compound	space group	system	functional	remark	formation energy [eV]
TaNbP2	Cm	neutral P vacancy (site 2 of 6), 36-atom cell, from the pure elements	PBEsol	-	4.42
MgCdSn₂O₆	#146	neutral Cd vacancy, 40-site supercell, all Δμ = 0 relative to the elemental phases	PET-OMat-S (machine-learned potential)	-	5.32
WMoS2Te2	P-6m2	neutral Te-on-S antisite, 24-atom cell, from the pure elements	LDA	doubtful: it includes the strain energy of another functional's geometry	1.29
In₂GeSiO₇	#8	neutral O interstitial, 33-site supercell, all Δμ = 0 relative to the elemental phases	PBE	doubtful: it includes the strain energy of another functional's geometry	1.97
3C-SiC	F-43m	neutral Si-on-C antisite, 54-atom cell, Si-rich	r2SCAN	-	4.22
ZrNbO₄	#115	neutral O vacancy (4-fold site), 24-site supercell, all Δμ = 0 relative to the elemental phases	r2SCAN	-	4.81
Ba₃HfPb₂O₉	#123	neutral O vacancy (site 2 of 4), 30-site supercell, all Δμ = 0 relative to the elemental phases	r2SCAN	-	3.36
InGaAl2Se6	R3	neutral Li interstitial, 30-atom cell, from the pure elements	PBEsol	doubtful	-1.01